Computed values

Within MS-B86bl, neutral V_Au in Ba₃Au (space group Cmcm, orthorhombic) (24 atoms/cell) is found to have a D(E) averaged from about 0.4 eV below to about 0.4 eV above EF of 1.283 states/eV per atom.